Calculated properties

## Sr2PdH4 (space group I4/mmm)
HSE06 hybrid DFT results
elastic constant C<sub>13</sub>: 20.70 GPa
elastic constant C<sub>33</sub>: 74.56 GPa
elastic constant C<sub>44</sub>: 13.17 GPa
Poisson's ratio ν<sub>H</sub> in the Hill approximation: 0.274
longitudinal sound speed in the polycrystalline material: 3.830 km/s
transverse sound velocity v<sub>t</sub> of the polycrystalline aggregate: 2.137 km/s

## Al<sub>2</sub>InP<sub>2</sub>As (space group #119)
DFT (PBEsol) results
elastic constant C<sub>13</sub>: 57.74 GPa
elastic constant C<sub>33</sub>: 108.6 GPa
elastic constant C<sub>44</sub>: 50.62 GPa
Poisson's ratio ν<sub>H</sub> in the Hill approximation: 0.280
Vickers hardness (empirical model): 5.863 GPa
longitudinal sound speed in the polycrystalline material: 5.846 km/s

## ordered Cd<sub>0.75</sub>Hg<sub>0.25</sub>Se<sub>0.25</sub>Te<sub>0.75</sub> (space group #160)
HISS results
elastic constant C<sub>13</sub>: 30.07 GPa
elastic constant C<sub>33</sub>: 76.50 GPa
elastic constant C<sub>44</sub>: 14.29 GPa
Poisson's ratio ν<sub>H</sub> in the Hill approximation: 0.338
longitudinal sound speed in the polycrystalline material: 3.294 km/s
transverse sound velocity v<sub>t</sub> of the polycrystalline aggregate: 1.630 km/s

## Pd<sub>2</sub>RuMg (space group #123)
DFT (PBEsol) results
elastic constant C<sub>13</sub>: 156.2 GPa
elastic constant C<sub>33</sub>: 226.1 GPa
elastic constant C<sub>44</sub>: 94.98 GPa
Poisson's ratio ν<sub>H</sub> in the Hill approximation: 0.352
longitudinal sound speed in the polycrystalline material: 5.085 km/s
transverse sound velocity v<sub>t</sub> of the polycrystalline aggregate: 2.427 km/s

## NiPtMo<sub>2</sub> (space group #139)
DFT (PBEsol) results
elastic constant C<sub>13</sub>: 201.2 GPa
elastic constant C<sub>33</sub>: 450.5 GPa
elastic constant C<sub>44</sub>: 159.4 GPa
Drude ħω_p (rms average over x, y and z): 5.897 eV
intraband plasma energy for polarisation parallel to the basal plane: 6.146 eV
Drude plasma frequency for light polarized along c: 5.367 eV

## CuKCl<sub>2</sub> (space group #122)
DFT (PBEsol) results
elastic constant C<sub>13</sub>: 17.99 GPa
elastic constant C<sub>33</sub>: 20.85 GPa
elastic constant C<sub>44</sub>: 9.51 GPa
Poisson's ratio ν<sub>H</sub> in the Hill approximation: 0.347
longitudinal sound speed in the polycrystalline material: 3.398 km/s
transverse sound velocity v<sub>t</sub> of the polycrystalline aggregate: 1.645 km/s

## KLaSTe (space group R3m)
DFT (PBEsol) results
elastic constant C<sub>13</sub>: 19.99 GPa
elastic constant C<sub>33</sub>: 45.69 GPa
elastic constant C<sub>44</sub>: 19.19 GPa
Poisson's ratio ν<sub>H</sub> in the Hill approximation: 0.256
longitudinal sound speed in the polycrystalline material: 3.678 km/s
transverse sound velocity v<sub>t</sub> of the polycrystalline aggregate: 2.106 km/s

## HgNa<sub>2</sub>SiSe<sub>4</sub> (space group #121)
DFT (PBEsol) results
elastic constant C<sub>13</sub>: 14.64 GPa
elastic constant C<sub>33</sub>: 80.10 GPa
elastic constant C<sub>44</sub>: 9.36 GPa
Poisson's ratio ν<sub>H</sub> in the Hill approximation: 0.318
longitudinal sound speed in the polycrystalline material: 2.939 km/s
transverse sound velocity v<sub>t</sub> of the polycrystalline aggregate: 1.518 km/s